Compound & Theory & Remark & Migration barrier (along [33-2]) [eV] \\
\hline
diffusion of the interstitial B along the Σ11 (113)[1-10] symmetric tilt grain boundary in fluorite NiSi2 & r2SCAN meta-GGA & not checked against measurements; some host atoms leave their sites in the lowest form & 2.36 \\